Computed values

1. missing O atom with S added, near the boundary of amorphous HfO₂ on amorphous InGaZn₄O₇, at a depth of 0.6 Å in amorphous InGaZn₄O₇ from interface 1: HSE06 (remark: one site in one model) total spin moment in charge state +1 1 μB, nearest-neighbour distance of the S atom (S–Ga), q = +1 2.242 angstrom, IAO partial charge on S (charge state +1) -0.32 e, Hirshfeld spin population of the most spin-polarized atom, S, charge state +1 0.54 μB